First-principles data

Crystal  System  Method  Shortest interfacial C–Ir bond, adsorbate C to surface Ir [Å]  C–H bond length in the adsorbate [Å]  C-C bond length of the adsorbed species [Å]
C2H4 adsorbed on Ir(111) precovered with 3.9 I per nm²  1.03 nm² cell  rev-vdW-DF2  2.14  1.10  1.50